{"formula": "hexagonal GaN", "case": "Mn_Ga center, charge +1, spin 3/2, about Cs symmetry, nucleus: Ga with 4 N at 1.93 to 2.00 Å, 3.21 Å from the atom with the most spin, mean of 2 alike", "xc": "DD-PBE0 on HSE06 geometries", "remark": "the isotropic part lacks core polarization", "A_iso(⁶⁹Ga) [MHz]": 26.3, "b(⁶⁹Ga) (axial hf term, A∥ = a + 2b) [MHz]": 1.63}